Simulation summary

compound & symmetry & case & functional & work function [eV] \\
\hline
LaY4Al5(110) & P4/mmm & 10.2 Å thin film & r2SCAN+SOC & 3.12 \\